Simulation summary

1. Ag6InSr2 in P-3m1, compare: mixture: PBEsol against the same mixture relaxed again formation energy with respect to competing phases (PBEsol) 40 meV per atom
2. Rh2SnAs in P21/c, compare: mixture: PBEsol against the same mixture relaxed again formation energy with respect to competing phases (PBEsol) -82 meV per atom
3. Al2Hf5N3 in R-3m, compare: mixture: PBEsol against the same mixture relaxed again formation energy with respect to competing phases (PBEsol) 10 meV per atom
4. BaMg6Ge2 in P4/mmm, compare: mixture: PBEsol against the same mixture relaxed again formation energy with respect to competing phases (PBEsol) 28 meV per atom
5. N8ScTi15 in Imm2, compare: mixture: PBEsol against the same mixture relaxed again formation energy with respect to competing phases (PBEsol) 13 meV per atom
6. CrSi2-type Ge2Ta, compare: mixture: PBEsol against the same mixture relaxed again formation energy with respect to competing phases (PBEsol) -91 meV per atom
7. Ge3SiTi2 in C2221, compare: mixture: PBEsol against the same mixture relaxed again formation energy with respect to competing phases (PBEsol) -30 meV per atom
8. C2GaV4 in Cmcm, compare: mixture: PBEsol against the same mixture relaxed again formation energy with respect to competing phases (PBEsol) 61 meV per atom
9. Fe2CuGe2 in Pmma, compare: mixture: PBEsol against the same mixture relaxed again formation energy with respect to competing phases (PBEsol) -97 meV per atom
10. Au2InSc in Fm-3m, compare: mixture: PBEsol against the same mixture relaxed again formation energy with respect to competing phases (PBEsol) 2 meV per atom
11. Ge6InTe8 in R-3, compare: mixture: PBEsol against the same mixture relaxed again formation energy with respect to competing phases (PBEsol) 81 meV per atom
12. MoNZr in P4/nmm, compare: mixture: PBEsol against the same mixture relaxed again formation energy with respect to competing phases (PBEsol) 27 meV per atom